Computed values

## AlGaN<sub>2</sub>(10-10) with a Hf<sub>2</sub>Ga<sub>3</sub> overlayer
r²SCAN results
interface energy E<sub>int</sub>: 0.96 J/m2

## InAlP<sub>2</sub>(110) with a TaAl<sub>3</sub> overlayer
r²SCAN results
interface energy E<sub>int</sub>: 1.21 J/m2